First-principles data

crystal; system; theory; remark; ¹⁷O C_Q [MHz]; quadrupolar asymmetry
amorphous ternary oxide containing gallium and zinc in a mole ratio of 1 to 2; "O atom (bonded to 1 Ga and 3 Zn; 3.49 Å from the defect) at interstitial H (charge -1; as a hydroxyl; nearest metals Zn at 2.3 Å, Zn at 2.4 Å, Ga at 2.6 Å, Ga at 2.6 Å and Ga at 2.9 Å)"; DFT (r2SCAN); "such values missed their lab check; a learned potential made the glass; metals trap two of the electrons, and in HSE06 such forms are almost never as stable as charge +1; the sign means little, as η is near 1"; -2.89; 0.96